Simulation summary

When CdFrI2Cl (P4/mmm) is calculated with DFT (LDA) (remark: doubtful: it includes the strain energy of another functional's geometry), the formation energy referenced to the Pm-3m phases of FrCdCl3 and FrCdI3 is 21.77 meV/atom.